Formula  Space group  Case  Method  Result
Ni1 Si2 W1  No. 8  -  DFT-PBEsol  lowest optical phonon at the zone centre (negative if imaginary) 132.4 cm⁻¹
Ni2 Si2 Ta1  No. 139  in the unit cell of HfNi₂Si₂  MACE-MPA-0 (machine-learned potential)  lowest optical phonon at the zone centre (negative if imaginary) 63.63 cm⁻¹
Au1 Bi1 O6 Sr2  No. 12  biaxial ε∥ = +0.8%, (010) plane  DFT-r2SCAN  lowest optical phonon at the zone centre (negative if imaginary) 81.30 cm⁻¹; mean electronic relative permittivity 4.951; long-wavelength refractive index (mean over directions) 2.225
In3Al2AsSb4  R3m  at 0.5 GPa  DFT-r2SCAN  lowest optical phonon at the zone centre (negative if imaginary) 28.93 cm⁻¹